DFT results

* reaction Al(CH3)* → Al* + CH3* on Al-terminated Al3Ta(110): RPBE//rev-vdW-DF2 activation barrier from the adsorbed reactant 0.62 eV
* the reaction Si2H6* → SiH3SiH2* + H* on Si-terminated IrSi(011) (axes b < a < c): rev-vdW-DF2 (remark: this method missed its lab check; it probably has a faster way to split) activation barrier from the adsorbed reactant 0.24 eV, energy of the transition state relative to the gas-phase reactant -0.21 eV
* Al(N(CH3)2)Cl* → AlCl* + N(CH3)2* on the Al/Ir-terminated IrAl(110) surface: RPBE//rev-vdW-DF2 activation barrier from the adsorbed reactant 0.94 eV
* SiHBr2_ads → SiBr2_ads + H_ads on silicon-terminated NbSi2(10-12): r2SCAN+rVV10//rev-vdW-DF2 (remark: the same calculation in rev-vdW-DF2 missed its lab check) activation barrier from the adsorbed reactant 0.20 eV
* SiF(CH3)2(a) → Si(CH3)2(a) + F(a) on the Ru(0001) facet: r2SCAN+rVV10//rev-vdW-DF2 (remark: the same calculation in rev-vdW-DF2 missed its lab check) activation barrier from the adsorbed reactant 0.89 eV
* the reaction Mo(cyclo[CCHCHCHCHCH])(C6H6)* → Mo(C6H6)* + cyclo[CCHCHCHCHCH]* on Si-terminated Mo3Si(110): r2SCAN+rVV10//rev-vdW-DF2 (remark: the same calculation in rev-vdW-DF2 missed its lab check) activation barrier from the adsorbed reactant 0.37 eV
* cleavage of bromine from surface-bound SiBr3, with SiBr2 and Br both staying adsorbed, on tetragonal WSi2(112) terminated by silicon: r2SCAN+rVV10//rev-vdW-DF2 (remark: the same calculation in rev-vdW-DF2 missed its lab check; the saddle has no imaginary mode on a rigid slab; the saddle is mainly another motion than the bond's breaking) activation barrier from the adsorbed reactant 0.13 eV
* reaction Mo(N(CH3)2)4(NH)* → Mo(N(CH3)2)4* + NH* on Mo/N-terminated β-Mo2N(001): rev-vdW-DF2 (remark: this method missed its lab check) activation barrier from the adsorbed reactant 1.17 eV
* splitting of adsorbed PO into oxygen and phosphorus adatoms on the aluminum-terminated (110) face of gamma-phase TiAl: r2SCAN+rVV10//rev-vdW-DF2 (remark: the same calculation in rev-vdW-DF2 missed its lab check; the slab's lower magnetic state isn't used) activation barrier from the adsorbed reactant 0.04 eV
* dissociation step CCHCHCCHC(ad) → CHCCHCHC(ad) + C(ad) on C49-TiSi2(021) with silicon termination (unit cell with a < c < b): rev-vdW-DF2 (remark: this method missed its lab check) activation barrier from the adsorbed reactant 1.58 eV
* the reaction Ta(NH)F4* → Ta(NH)F3* + F* on N-terminated ε-TaN(10-11): r2SCAN+rVV10//rev-vdW-DF2 (remark: the same calculation in rev-vdW-DF2 missed its lab check; the barrier may be too low, as DFT didn't follow the whole path) activation barrier from the adsorbed reactant 0.18 eV
* SiH3F(a) → SiH3(a) + F(a) on the Mo(321) facet: RPBE//rev-vdW-DF2 (remark: it probably has a faster way to split; only an estimate, as no saddle converged) activation barrier from the adsorbed reactant 0.81 eV, energy of the transition state relative to the gas-phase reactant -0.93 eV